Calculated properties

We ran r²SCAN on ScGaTa2O8 (Cm) (remark: doubtful) and found that its directionally averaged hole effective mass (harmonic mean) is 2.803 m0. We ran r²SCAN on LiCdInSe3 (Cm) (biaxial ε∥ = +2%, (010) plane) (remark: doubtful) and found that its directionally averaged hole effective mass (harmonic mean) is 0.472 m0. We ran TASK on C6H10O6 (C2) (remark: doubtful) and found that its directionally averaged hole effective mass (harmonic mean) is 3.882 m0. When CuAgC4N6 (Amm2) is calculated with GGA-PBEsol (remark: doubtful), the directionally averaged hole effective mass (harmonic mean) is 3.220 m0. When B2 strontium telluride is calculated with r²SCAN, the directionally averaged hole effective mass (harmonic mean) is 0.283 m0 and the median optical transition energy is 4.759 eV. We ran rVV10 on CI3F (Pnma) (external pressure of 4.5 GPa) and found that its directionally averaged hole effective mass (harmonic mean) is 0.777 m0. We ran r²SCAN on RaCaScPO6 (F-43m) (cell parameters taken from RaCaScSbO6) (remark: doubtful) and found that its directionally averaged hole effective mass (harmonic mean) is 1.589 m0. When InAlSb2 (R3m) (biaxially strained by +2% in the (0001) plane, cell otherwise fixed) is calculated with r²SCAN, the directionally averaged hole effective mass (harmonic mean) is 0.096 m0, the elastic strain energy is 9.291 meV per atom and the avg. in-plane stress (+ = tension) is 2.201 GPa.